{"formula": "gaseous WCl4(OEt)", "case": "name: tetrachloro(ethoxo)tungsten", "xc": "ωB97M-V//ωB97X-D3(BJ)", "remark": "not checked against measurements", "adiabatic electron affinity [eV]": 2.96}
{"formula": "dissociation of adsorbed CHCHCHCHC into adsorbed CHCCHCHC and H on W(110)", "xc": "r2SCAN+rVV10//rev-vdW-DF2", "remark": "not checked against measurements", "reaction energy (each species adsorbed separately) [eV]": -1.01}
{"formula": "bare InP (001) slab with a mixed-dimer 2×4 reconstruction", "case": "neutral Mg atom on In's site, 2.77 nm² simulation cell", "xc": "rev-vdW-DF2//r2SCAN+rVV10", "remark": "r2SCAN+rVV10 missed its lab check", "segregation energy from the sixth atomic layer to the top atomic layer (negative if favourable) [eV]": 0.27, "segregation energy from the sixth atomic layer to the second atomic layer (a fourfold site next to one cation) (negative if favourable) [eV]": -0.04, "segregation energy from the sixth atomic layer to the second atomic layer (a fourfold site next to two cations) (negative if favourable) [eV]": 0.13, "segregation energy from the sixth atomic layer to the second atomic layer (a threefold site next to one cation) (negative if favourable) [eV]": -0.09, "segregation energy from the sixth atomic layer to the fourth atomic layer (negative if favourable) [eV]": -0.20}
{"formula": "second transition state in the aqueous cleavage of the Si-F bond of Si(OH)3-F by water (helped by HF)", "case": "3 further explicit waters, etchant at 1 mol/L, associative path; at this point: Si-F breaks and H transfer", "xc": "ωB97M-V/SMD//B3LYP-D4", "Si-F Wiberg bond order (bond to the leaving group)": 0.24, "intrinsic atomic orbital charge on the central Si [e]": 1.91, "intrinsic atomic orbital charge on the leaving F [e]": -0.62}
{"formula": "tetragonal Mo5Si3", "case": "geometry optimized at the r²SCAN level", "xc": "HSE", "mean Fermi velocity [×10⁵ m/s]": 4.55}
{"formula": "hydroxylated α-cristobalite SiO2(101) (single silanols, 4.9 OH/nm²)", "case": "O atom (in C6H20Hf2N3O3; bonded to H and Hf; accepting an H bond from O) of the adsorbed product of the step Hf-O-H* + Hf(NMe2)4 → Hf-O-Hf(NMe2)3* + HNMe2 (earlier: HfCl4 binds at O-H and loses Cl as HCl, then H2O replaces the grafted group's Cl with OH, releasing HCl (three times)), θ = 0.61 nm⁻²", "xc": "r2SCAN on r2SCAN+rVV10 geometries", "remark": "the product may have lower forms", "Bader charge of O (ground state) [e]": -1.30, "Bader charge of O (with the core hole, counting its charge) [e]": -0.78, "adsorbate's gain of Bader electrons with the core hole (which overstates the charge transfer)": 0.15}
{"formula": "W-segregated Mo(001)/TiN(001) coincidence interface", "case": "A = 0.79 nm² per solute, coincidence lattice of 8:9 surface meshes, azimuthal rotation 45°, TiN strained by -0.7% and -0.7%", "xc": "RPBE", "remark": "not checked against measurements; an idealized interface, with no sites tried inside the TiN", "segregation energy from a substitutional site in bulk Mo (negative if bound) (most stable site) [eV]": 0.15}
{"formula": "3R-MoS2", "sg": "R3m", "case": "Ga_Mo", "xc": "r2SCAN+rVV10", "distance from the Ga atom to its nearest neighbour, S (charge 0) [Å]": 2.44, "displacement of the Ga atom from the lattice site (charge 0) [Å]": 0.02, "distance from the Ga atom to its nearest neighbour, S (charge -1) [Å]": 2.42, "displacement of the Ga atom from the lattice site (charge -1) [Å]": 0.02, "distance from the Ga atom to its nearest neighbour, S (charge -2) [Å]": 2.42, "displacement of the Ga atom from the lattice site (charge -2) [Å]": 0.01}
{"formula": "Rh(acac)3 adsorbed on Si-precovered Rh(111) (15.9 Si/nm²)", "case": "1.57 nm² cell, acac: acetylacetonate", "xc": "r2SCAN+rVV10//rev-vdW-DF2", "remark": "the same calculation in rev-vdW-DF2 missed its lab check on clean surfaces; the slab's lower magnetic state isn't used; it binds differently on the clean surface", "change in adsorption energy from the clean surface (positive if weaker) [eV]": 2.56}
{"formula": "InGaZnO4 in a low-density amorphous state at 5.24 g/cm³", "case": "O atom (bonded to 1 In, 1 Ga and 1 Zn at 1.85 to 2.11 Å), undefected host, quenched structure no. 7", "xc": "r2SCAN with semicore states", "remark": "such values missed their lab check; a learned potential made the glass", "quadrupole coupling C_Q of ¹⁷O [MHz]": 5.19}
{"formula": "second transition state for Hf–O bond cleavage in Hf(OH)2F-OHf(OH)3 (HfO2 cluster model) by H3PO4 in aqueous solution", "case": "3 further explicit waters, etchant at 1 mol/L, a path on which the metal first binds the new group; at this point: H transfer", "xc": "ωB97M-V/SMD//B3LYP-D4", "Hf-O Wiberg bond order (bond to the leaving group)": 0.30, "intrinsic atomic orbital charge on the central Hf [e]": 1.79, "intrinsic atomic orbital charge on the leaving O [e]": -0.75}
{"formula": "C54 TiSi2", "case": "Mn_Ti-V_Ti pair, in the lowest-energy configuration along its migration path", "xc": "RPBE", "remark": "a rival form or path lies close; not checked against measurements", "relaxation volume [Å³]": -13.1}
{"formula": "vacant O site near the boundary between non-crystalline Al2O3 and non-crystalline In3GaZn2O8", "case": "d = 1.2 Å from interface 1 into a-Al2O3, local coordination 3 × Al", "xc": "HSE", "remark": "one site in one model; one charge is only metastable; not converged with the cell's size; a lower structure may be missing; this method missed its lab check; includes rebonding", "mass-weighted displacement ΔQ between the charge states (+2/0) [amu^½ Å]": 22.9}
{"formula": "amorphous Ga2O3 (a-Ga2O3)", "case": "O atom (neighbours Ga at 1.84 Å (which has 4 O), Ga at 1.87 Å (4 O), Ga at 2.22 Å (5 O); 2.76 Å from the defect) at an O vacancy holding one H (charge 0; as H on metal; the missing O was bonded to 3 Ga; nearest metals Ga at 1.8 Å, Ga at 2.0 Å, Ga at 2.1 Å, Ga at 3.2 Å and Ga at 3.4 Å)", "xc": "HSE06 on r2SCAN geometries", "remark": "a learned potential made the glass; this form is never the stable one in HSE06", "net s spin on the atom (in its PAW sphere) [electrons]": 0.004, "net p spin on the atom (in its PAW sphere) [electrons]": 0.027}
{"formula": "a-In–Ga–Zn–O with cation ratio In:Ga:Zn = 2:1:2", "case": "O atom (bonded to 2 In and 2 Zn; 3.92 Å from the defect) at interstitial H (charge +1; as a hydroxyl; nearest metals Zn at 2.4 Å, In at 2.5 Å, Ga at 2.5 Å, Ga at 2.5 Å and Zn at 2.6 Å)", "xc": "HSE06 on r2SCAN geometries", "remark": "such values missed their lab check; a learned potential made the glass", "quadrupole coupling C_Q of ¹⁷O [MHz]": -1.83}
{"formula": "4H-SiC", "case": "Nb_C, 4H polytype, C k site, charge state +1, Nb relaxed off-site, free-carrier scattering neglected, defect concentration 1×10²⁰ cm⁻³", "xc": "r2SCAN + T-matrix and Boltzmann transport", "remark": "this method missed its lab check on dopants that give free carriers; the defect's scattering is probably a little low", "mean phonon-defect scattering rate from the force-constant change alone (2 THz) [ns⁻¹]": 0.30, "mean phonon-defect scattering rate from the force-constant change alone (3 THz) [ns⁻¹]": 1.6, "mean phonon-defect scattering rate from the force-constant change alone (4 THz) [ns⁻¹]": 6.4, "mean phonon-defect scattering rate from the force-constant change alone (6 THz) [ns⁻¹]": 120, "mean phonon-defect scattering rate from the force-constant change alone (8 THz) [ns⁻¹]": 170, "mean phonon-defect scattering rate from the force-constant change alone (12 THz) [ns⁻¹]": 200}